First-principles data

Calculations on rhombohedral YZrPSe in R3m with HSE06 yield an average DOS within approximately ±0.4 eV of the Fermi level of 0.253 states/eV per atom.

With r²SCAN, we obtain for Cd2Sn2As3Sb in C2 a length of lattice vector a of 13.68 angstrom, a b-axis length of 6.246 angstrom and a unit-cell edge length c of 6.280 angstrom.

Calculations on a neutral Al vacancy (site 3 of 4) in GaAl4N5 in Cm (50-atom cell, from the pure elements) with r²SCAN yield a formation energy of 9.41 eV.

With r²SCAN, we obtain for the (100) surface of Ti3Ge2 in P4/mbm (10.1 Å film) an average DOS within approximately ±0.2 eV of the Fermi level of 1.009 states/eV per atom.

With MS0, we obtain for a gold dopant on a nickel site (Au_Ni) (11-fold site) in orthorhombic VNi in Pnma (1 in 16) an average DOS within approximately ±0.4 eV of the Fermi level of 0.943 states/eV per atom.

Calculations on trigonal Hf2TaS2Se4 in P3m1 with rev-vdW-DF2 yield an average DOS within approximately ±0.4 eV of the Fermi level of 0.280 states/eV per atom.

With PBEsol, we obtain for a neutral missing antimony atom (v_Sb) (site 1 of 2) in monoclinic In5As2Sb3 in C2/m (30-atom cell, from the pure elements) a formation energy of 0.41 eV.

With PBEsol, we obtain for a neutral missing calcium atom (v_Ca) in tetragonal Ca2Ni3AgSb4 in P-4m2 (30-atom cell, from the pure elements) a formation energy of 3.18 eV.